Relaxed structures from a DFT study of interstitial H at the Cd core of the 30° Shockley partial in CdTe (F-43m)

They can include metastable forms and reference structures, such as a clean host or a free molecule. Learned potentials proposed many of the starting structures, and made any amorphous part.

The defect in the dipole's cell (Cd288HTe288, charge +1), relaxed in r2SCAN:
577
Lattice="24.8616 -22.7179 1.0841 23.4425 22.7179 -1.3517 0 0 18.5481" pbc="T T T"
Cd 33.18 11.876 -0.66
Cd 17.085 11.744 -0.563
Te 17.121 14.617 -0.568
Te 27.891 7.086 -0.454
Cd 22.489 7.996 -0.452
Cd 30.543 8.063 -0.523
Te 22.48 10.843 -0.495
Te 30.523 10.885 -0.549
Cd 25.157 11.797 -0.491
Te 25.175 14.637 -0.47
Cd 19.817 15.542 -0.483
Cd 27.854 15.609 -0.506
Cd 27.957 4.257 -0.356
Te 19.876 18.405 -0.4
Te 27.897 18.442 -0.423
Cd 22.585 19.357 -0.382
Te 30.872 -0.513 -0.126
Cd 17.449 0.373 -0.056
Cd 25.518 0.47 -0.138
Cd 33.474 0.51 -0.109
Te 20.358 -4.245 0.127
Cd 31.095 -3.354 0.108
Cd 23.015 -3.308 0.059
Te 36.608 -4.231 0.206
Te 17.767 -8.026 0.346
Cd 36.591 -7.13 0.321
Cd 15.045 -3.243 0.344
Cd 12.418 -7.071 0.617
Cd 39.316 -3.457 0.587
Te 9.74 -8.032 0.734
Te 12.401 -4.278 0.691
Cd 7.138 -3.283 0.848
Te 39.525 -0.524 0.941
Te 47.616 -0.513 0.856
Cd 44.997 0.46 0.919
Te 7.231 -0.451 0.963
Cd 4.599 0.499 1.085
Te 4.873 3.331 1.326
Cd 7.599 4.249 1.337
Cd 39.941 4.496 1.442
Te 7.656 7.103 1.441
Te 39.929 7.273 1.447
Cd 37.205 0.836 1.616
Te 13.121 3.174 1.617
Cd 10.375 7.967 1.552
Cd 34.535 8.146 1.642
Cd 13.069 11.766 1.637
Te 37.256 3.574 1.676
Te 15.765 7.029 1.731
Te 34.536 10.949 1.65
Cd 15.779 4.161 1.782
Te 31.906 7.115 1.792
Cd 18.443 7.966 1.815
Te 18.445 10.828 1.761
Te 26.508 10.863 1.826
Cd 21.126 11.767 1.82
Cd 29.176 11.832 1.775
Te 21.156 14.62 1.834
Te 29.184 14.66 1.805
Te 21.27 3.3 1.933
Cd 31.937 4.298 1.877
Te 23.863 7.077 1.873
Cd 26.529 8.028 1.862
Cd 23.844 15.572 1.854
Te 23.896 18.415 1.934
Cd 26.586 19.396 1.903
Cd 13.598 0.304 1.988
Te 29.316 3.293 1.969
Cd 23.932 4.238 1.969
Te 26.875 -0.489 2.191
Te 34.879 -0.499 2.213
Cd 21.51 0.473 2.172
Cd 29.516 0.47 2.178
Te 18.875 -0.484 2.258
Cd 24.425 -18.436 2.448
Te 32.494 -4.268 2.439
Te 24.383 -4.25 2.382
Cd 27.049 -3.322 2.373
Te 21.732 -19.426 2.526
Te 24.481 -15.603 2.533
Cd 27.173 -14.654 2.504
Te 27.181 -11.812 2.525
Cd 29.869 -10.888 2.54
Te 21.787 -8.012 2.545
Te 29.852 -8.037 2.494
Cd 24.458 -7.081 2.486
Cd 32.537 -7.135 2.549
Cd 35.177 -3.377 2.491
Cd 19.008 -3.305 2.452
Cd 19.195 -14.573 2.646
Te 35.245 -11.877 2.619
Cd 21.835 -10.834 2.574
Te 16.371 -4.28 2.628
Te 19.154 -11.765 2.675
Te 37.945 -8.069 2.651
Cd 16.422 -7.086 2.673
Cd 40.64 -7.177 2.835
Cd 13.774 -10.84 2.852
Te 13.756 -8.034 2.917
Te 40.701 -4.296 2.901
Cd 43.416 -3.363 3.005
Cd 11.125 -3.277 3.036
Cd 8.414 -7.075 3.06
Te 8.441 -4.259 3.147
Te 43.574 -0.507 3.201
Te 11.189 -0.475 3.327
Cd 8.579 0.531 3.262
Cd 40.957 0.513 3.284
Te 3.272 -0.48 3.399
Cd 0.635 0.483 3.461
Te 8.949 3.34 3.663
Te 41.193 3.317 3.658
Cd 38.575 8.17 3.787
Cd 11.721 4.169 3.865
Te 11.702 7.038 3.895
Cd 35.838 4.449 4.016
Te 35.899 7.237 3.958
Cd 14.4 7.938 4.046
Te 14.409 10.817 3.968
Cd 33.18 11.881 3.979
Te 17.215 3.278 4.144
Te 19.821 7.064 4.145
Cd 30.544 8.063 4.113
Te 22.483 10.847 4.142
Te 30.524 10.886 4.088
Cd 17.092 11.747 4.076
Cd 25.16 11.798 4.147
Te 17.126 14.615 4.067
Cd 27.857 15.609 4.131
Te 33.285 3.32 4.207
Cd 19.882 4.216 4.241
Te 27.892 7.088 4.182
Cd 22.495 8.001 4.188
Te 25.178 14.637 4.168
Cd 19.818 15.547 4.153
Te 19.88 18.405 4.229
Te 27.898 18.442 4.211
Te 25.309 3.299 4.299
Cd 27.957 4.258 4.28
Cd 22.582 19.367 4.258
Te 14.904 -0.503 4.498
Te 22.874 -0.478 4.501
Te 30.875 -0.51 4.509
Cd 25.52 0.472 4.498
Cd 33.478 0.517 4.519
Cd 17.526 0.469 4.58
Cd 28.422 -18.443 4.736
Te 28.42 -4.265 4.701
Cd 31.093 -3.351 4.742
Cd 23.024 -3.306 4.697
Te 25.719 -19.403 4.761
Cd 20.444 -18.425 4.85
Te 28.495 -15.6 4.819
Cd 31.198 -14.678 4.849
Cd 25.838 -10.87 4.842
Te 25.808 -8.032 4.806
Cd 28.484 -7.109 4.805
Te 20.37 -4.252 4.771
Te 36.613 -4.228 4.833
Te 20.478 -15.603 4.94
Cd 23.164 -14.64 4.855
Te 23.157 -11.81 4.886
Te 31.214 -11.824 4.861
Cd 33.915 -10.934 4.939
Te 33.911 -8.059 4.873
Cd 20.436 -7.073 4.868
Cd 15.028 -3.279 4.946
Cd 17.807 -10.836 5.005
Te 17.772 -8.026 4.989
Cd 36.591 -7.121 4.952
Te 15.12 -11.749 5.173
Cd 39.317 -3.413 5.221
Cd 12.421 -7.08 5.253
Te 12.396 -4.278 5.35
Te 9.739 -8.026 5.373
Cd 7.142 -3.29 5.477
Te 39.562 -0.525 5.547
Te 47.578 -0.505 5.489
Cd 44.941 0.469 5.539
Te 7.251 -0.457 5.588
Cd 4.617 0.498 5.724
Cd 12.493 0.297 5.829
Te 4.885 3.329 5.965
Cd 7.616 4.243 5.995
Cd 39.954 4.394 5.987
Te 7.661 7.097 6.087
Te 39.934 7.189 6.063
Cd 37.217 0.771 6.216
Te 13.035 3.162 6.183
Cd 10.384 7.946 6.235
Te 37.256 3.521 6.299
Cd 34.528 8.151 6.286
Te 34.531 10.954 6.292
Cd 13.064 11.769 6.273
Cd 15.746 4.062 6.44
Te 15.741 6.961 6.371
Te 31.9 7.116 6.433
Te 18.44 10.799 6.394
Cd 29.176 11.829 6.413
Te 29.18 14.656 6.443
Cd 31.93 4.299 6.519
Te 23.867 7.079 6.511
Cd 18.411 7.933 6.453
Cd 26.533 8.028 6.501
Te 26.508 10.862 6.465
Cd 21.117 11.755 6.457
Te 21.155 14.61 6.468
Cd 23.84 15.57 6.489
Cd 26.589 19.395 6.539
Te 21.278 3.3 6.576
Te 29.311 3.292 6.608
Cd 23.938 4.24 6.608
Te 23.899 18.415 6.568
Te 26.873 -0.491 6.828
Te 34.867 -0.509 6.846
Cd 21.52 0.471 6.807
Cd 29.516 0.468 6.813
Te 18.885 -0.476 6.891
Te 24.381 -4.255 7.022
Cd 27.046 -3.325 7.009
Cd 24.408 -18.439 7.081
Cd 27.165 -14.656 7.137
Te 29.848 -8.04 7.128
Cd 24.454 -7.088 7.121
Te 32.489 -4.273 7.071
Cd 35.172 -3.382 7.109
Cd 18.993 -3.302 7.073
Te 21.719 -19.424 7.155
Te 24.474 -15.607 7.167
Te 27.176 -11.815 7.16
Cd 29.864 -10.89 7.173
Cd 21.828 -10.848 7.209
Te 21.783 -8.024 7.185
Cd 32.533 -7.138 7.177
Cd 19.182 -14.606 7.267
Te 35.246 -11.892 7.268
Te 19.15 -11.795 7.31
Te 37.943 -8.069 7.283
Cd 16.421 -7.069 7.306
Te 16.358 -4.267 7.261
Cd 13.766 -10.824 7.506
Cd 40.64 -7.183 7.465
Te 40.704 -4.308 7.525
Te 13.756 -8.022 7.562
Cd 43.416 -3.377 7.633
Cd 8.409 -7.078 7.703
Cd 11.085 -3.22 7.668
Te 8.425 -4.264 7.788
Te 43.59 -0.524 7.849
Cd 40.993 0.523 7.825
Cd 8.644 0.422 7.904
Te 3.267 -0.481 8.027
Cd 0.624 0.478 8.079
Te 11.234 -0.489 8.159
Te 8.931 3.275 8.312
Te 41.193 3.313 8.276
Cd 38.59 8.132 8.393
Cd 11.705 4.021 8.524
Te 11.71 6.938 8.546
Cd 35.848 4.436 8.623
Te 35.905 7.224 8.588
Te 14.402 10.799 8.597
Cd 33.178 11.876 8.623
Cd 14.38 7.92 8.668
Te 30.521 10.884 8.729
Cd 17.089 11.722 8.705
Te 17.133 14.589 8.688
Te 17.203 3.227 8.789
Te 33.29 3.316 8.843
Te 19.815 7.053 8.779
Te 27.891 7.085 8.823
Cd 22.488 7.996 8.822
Cd 30.543 8.062 8.756
Te 22.479 10.843 8.779
Cd 25.155 11.797 8.783
Te 25.173 14.638 8.806
Cd 19.82 15.538 8.786
Cd 27.853 15.609 8.768
Te 25.309 3.297 8.939
Cd 19.854 4.201 8.87
Cd 27.957 4.256 8.921
Te 19.885 18.396 8.861
Te 27.895 18.441 8.851
Cd 22.585 19.365 8.891
Te 14.864 -0.554 8.962
Te 22.87 -0.48 9.143
Te 30.873 -0.515 9.146
Cd 25.517 0.468 9.136
Cd 33.475 0.512 9.149
Cd 17.449 0.373 9.22
Te 28.416 -4.269 9.337
Cd 23.014 -3.31 9.333
Te 25.712 -19.408 9.391
Cd 28.415 -18.448 9.366
Te 25.805 -8.036 9.442
Cd 28.482 -7.114 9.44
Te 20.357 -4.248 9.401
Cd 31.088 -3.357 9.373
Cd 20.439 -18.428 9.479
Te 28.486 -15.604 9.453
Cd 31.185 -14.676 9.481
Cd 23.161 -14.644 9.491
Te 23.155 -11.815 9.522
Te 31.208 -11.823 9.496
Cd 25.836 -10.873 9.479
Te 33.906 -8.053 9.506
Cd 20.429 -7.07 9.503
Te 36.609 -4.235 9.458
Te 20.477 -15.606 9.573
Cd 33.906 -10.922 9.568
Cd 17.803 -10.842 9.632
Te 17.767 -8.03 9.62
Cd 36.59 -7.129 9.585
Cd 15.044 -3.242 9.62
Te 15.125 -11.78 9.801
Cd 39.314 -3.423 9.828
Cd 12.415 -7.068 9.899
Te 9.739 -8.032 10.012
Te 12.399 -4.276 9.968
Cd 7.137 -3.284 10.123
Te 39.538 -0.521 10.096
Te 47.59 -0.507 10.126
Te 7.228 -0.452 10.238
Cd 44.954 0.463 10.172
Cd 4.595 0.496 10.361
Te 4.87 3.328 10.601
Cd 7.596 4.245 10.611
Cd 39.956 4.39 10.6
Te 7.653 7.098 10.714
Te 39.935 7.183 10.695
Cd 37.198 0.78 10.791
Cd 10.373 7.96 10.825
Te 13.12 3.174 10.891
Te 37.257 3.522 10.927
Cd 34.54 8.133 10.922
Te 34.536 10.939 10.929
Cd 13.067 11.752 10.906
Te 15.764 7.028 11.005
Te 18.445 10.825 11.038
Cd 15.779 4.16 11.057
Te 23.86 7.077 11.148
Te 31.907 7.113 11.071
Cd 18.442 7.963 11.091
Cd 26.526 8.028 11.137
Te 26.505 10.862 11.101
Cd 21.125 11.766 11.095
Cd 29.173 11.832 11.05
Te 21.155 14.62 11.11
Te 29.181 14.66 11.08
Cd 23.842 15.575 11.128
Te 21.268 3.299 11.208
Te 29.318 3.291 11.247
Cd 23.93 4.238 11.243
Cd 31.938 4.296 11.153
Te 23.893 18.42 11.21
Cd 26.585 19.397 11.178
Cd 13.597 0.304 11.263
Cd 21.509 0.472 11.446
Cd 29.515 0.466 11.447
Te 18.874 -0.486 11.532
Te 26.874 -0.493 11.464
Te 34.873 -0.517 11.48
Cd 27.046 -3.327 11.645
Cd 24.41 -18.443 11.715
Te 24.38 -4.256 11.656
Te 32.477 -4.282 11.708
Cd 35.157 -3.395 11.721
Cd 19.007 -3.307 11.726
Te 21.719 -19.429 11.788
Te 24.472 -15.61 11.803
Cd 27.163 -14.66 11.775
Te 27.173 -11.819 11.798
Cd 29.861 -10.896 11.812
Cd 21.826 -10.848 11.842
Te 21.782 -8.025 11.817
Te 29.842 -8.045 11.766
Cd 24.453 -7.089 11.757
Cd 32.527 -7.149 11.815
Cd 19.181 -14.602 11.893
Te 35.241 -11.886 11.891
Te 19.147 -11.792 11.942
Te 37.941 -8.085 11.915
Cd 16.42 -7.09 11.946
Te 16.371 -4.283 11.902
Cd 13.773 -10.845 12.132
Cd 40.647 -7.225 12.082
Te 40.718 -4.346 12.118
Te 13.755 -8.04 12.194
Cd 8.411 -7.074 12.337
Cd 43.429 -3.4 12.268
Cd 11.123 -3.276 12.312
Cd 41.042 0.538 12.286
Te 8.439 -4.258 12.423
Te 43.6 -0.538 12.491
Cd 8.579 0.531 12.536
Te 11.188 -0.474 12.603
Te 3.26 -0.479 12.674
Cd 0.618 0.479 12.725
Te 8.949 3.34 12.937
Te 41.202 3.292 12.892
Cd 38.596 8.127 13.027
Cd 11.72 4.168 13.139
Te 11.702 7.037 13.169
Te 35.914 7.204 13.23
Te 14.407 10.816 13.243
Cd 35.858 4.413 13.264
Cd 14.399 7.937 13.32
Cd 33.178 11.879 13.251
Te 17.123 14.615 13.342
Te 17.214 3.278 13.419
Te 19.819 7.066 13.423
Cd 30.541 8.063 13.387
Te 22.48 10.848 13.418
Te 30.522 10.885 13.363
Cd 17.091 11.744 13.353
Cd 25.157 11.798 13.421
Te 25.175 14.638 13.442
Cd 19.819 15.54 13.43
Cd 27.855 15.61 13.405
Te 33.296 3.313 13.484
Cd 19.881 4.217 13.516
Te 27.89 7.086 13.456
Cd 22.493 8.002 13.462
Te 19.879 18.404 13.513
Te 27.897 18.443 13.485
Cd 22.584 19.372 13.533
Te 25.308 3.298 13.573
Cd 27.956 4.257 13.554
Te 14.904 -0.504 13.772
Te 22.874 -0.48 13.774
Te 30.87 -0.517 13.782
Cd 25.52 0.47 13.771
Cd 33.471 0.509 13.776
Cd 17.525 0.468 13.854
Te 25.71 -19.407 14.03
Cd 28.414 -18.448 14.008
Te 20.369 -4.257 14.043
Te 28.417 -4.268 13.975
Cd 31.09 -3.357 14.014
Cd 23.022 -3.309 13.97
Cd 20.448 -18.412 14.101
Te 28.488 -15.605 14.09
Cd 31.192 -14.688 14.121
Cd 23.162 -14.64 14.125
Te 31.204 -11.835 14.133
Cd 25.835 -10.872 14.116
Te 33.887 -8.083 14.145
Te 25.803 -8.034 14.079
Cd 20.433 -7.079 14.139
Cd 28.48 -7.113 14.078
Te 36.557 -4.282 14.091
Te 20.472 -15.595 14.206
Te 23.153 -11.811 14.159
Cd 33.905 -10.956 14.212
Cd 36.569 -7.177 14.218
Cd 15.027 -3.28 14.22
Cd 17.805 -10.848 14.268
Te 17.771 -8.037 14.26
Te 15.127 -11.787 14.437
Cd 39.288 -3.662 14.435
Te 39.343 -0.658 14.442
Cd 12.419 -7.08 14.528
Te 9.738 -8.028 14.647
Te 12.395 -4.278 14.624
Cd 7.141 -3.288 14.752
Te 47.562 -0.496 14.768
Cd 44.946 0.535 14.796
Te 7.248 -0.455 14.861
Cd 4.615 0.5 14.994
Cd 12.495 0.299 15.104
Te 4.883 3.33 15.237
Cd 39.955 4.375 15.191
Cd 7.615 4.242 15.269
Te 39.942 7.171 15.33
Te 7.66 7.097 15.361
Te 13.036 3.164 15.458
Cd 10.384 7.944 15.51
Cd 34.532 8.143 15.544
Cd 13.064 11.766 15.55
Cd 37.148 0.79 15.558
Te 37.275 3.516 15.591
Te 15.741 6.965 15.647
Te 34.535 10.946 15.559
H 40.409 -0.367 15.696
Cd 15.746 4.065 15.714
Te 31.904 7.115 15.703
Cd 18.409 7.94 15.731
Te 18.436 10.808 15.676
Te 26.507 10.862 15.738
Cd 21.116 11.756 15.734
Cd 29.175 11.83 15.686
Te 21.153 14.613 15.748
Te 29.18 14.657 15.717
Te 21.277 3.299 15.85
Cd 31.933 4.298 15.79
Te 23.866 7.078 15.784
Cd 26.531 8.028 15.774
Cd 23.84 15.57 15.763
Te 23.898 18.416 15.841
Cd 26.591 19.396 15.814
Te 29.314 3.292 15.881
Cd 23.937 4.24 15.881
Te 26.874 -0.491 16.102
Te 34.837 -0.547 16.122
Cd 21.52 0.47 16.08
Cd 29.516 0.468 16.087
Te 18.885 -0.478 16.164
Te 24.382 -4.253 16.296
Te 32.483 -4.281 16.348
Cd 18.993 -3.304 16.346
Cd 27.048 -3.324 16.285
Te 21.709 -19.378 16.435
Cd 24.418 -18.43 16.352
Te 24.476 -15.598 16.439
Cd 27.169 -14.653 16.409
Te 27.176 -11.813 16.433
Cd 29.864 -10.892 16.447
Te 29.843 -8.042 16.403
Cd 24.454 -7.086 16.396
Cd 35.174 -3.423 16.4
Cd 19.186 -14.599 16.533
Te 35.245 -11.894 16.543
Cd 21.827 -10.845 16.481
Te 21.783 -8.021 16.459
Cd 32.528 -7.146 16.454
Te 16.359 -4.271 16.533
Te 19.148 -11.789 16.582
Te 37.937 -8.069 16.56
Cd 16.422 -7.073 16.575
Cd 40.637 -7.194 16.742
Cd 13.772 -10.836 16.763
Te 13.758 -8.032 16.83
Te 40.681 -4.295 16.797
Cd 43.406 -3.414 16.916
Cd 11.085 -3.218 16.941
Cd 8.408 -7.076 16.976
Te 8.425 -4.263 17.061
Te 43.61 -0.528 17.114
Cd 8.645 0.424 17.176
Te 3.268 -0.479 17.3
Cd 0.629 0.486 17.348
Te 11.233 -0.488 17.432
Te 8.932 3.277 17.586
Te 41.21 3.55 17.611
Cd 38.592 8.136 17.655
Cd 11.706 4.024 17.799
Te 11.711 6.942 17.822
Cd 41.347 0.833 17.873
Cd 35.842 4.45 17.919
Te 35.906 7.233 17.856
Cd 14.381 7.927 17.943
Te 14.403 10.807 17.876
Te 17.203 3.227 18.063
Te 33.295 3.312 18.113
Cd 19.854 4.202 18.144
Te 19.816 7.054 18.053
Te 14.864 -0.554 18.235
Te 25.309 3.298 18.211
Te 22.871 -0.478 18.416
Cd 28.419 -18.444 18.639
Te 28.422 -4.263 18.613
Te 25.713 -19.402 18.664
Te 28.488 -15.6 18.726
Te 25.811 -8.024 18.717
Cd 28.489 -7.107 18.718
Cd 20.514 -18.338 18.786
Cd 31.188 -14.673 18.755
Cd 23.195 -14.61 18.768
Te 23.167 -11.787 18.798
Te 31.21 -11.82 18.77
Cd 25.85 -10.859 18.755
Cd 33.908 -10.92 18.844
Te 33.907 -8.049 18.784
Cd 20.43 -7.067 18.777
Te 20.5 -15.533 18.857
Cd 17.805 -10.837 18.907
Te 15.127 -11.777 19.067
